amorphous WO3 with 4.1 OH per nm² (a model of tungsten's native oxide), full inhibitor layer of acetylacetone (enol) (bound by Hacac → C5H7O2* + H*), 1.46 nm² cell, 0.7 molecules per nm²
functional: r2SCAN+rVV10
remark: one more molecule would fit; one patch of a glass that a learned potential made; this layer may not form
average O-W bond length to the surface: 2.03 Å
mean Bader charge of the largest adsorbed fragment of a molecule: -0.47 e
Δμ per cell vs. the uninhibited surface (positive for positive end outward): 0.71 e Å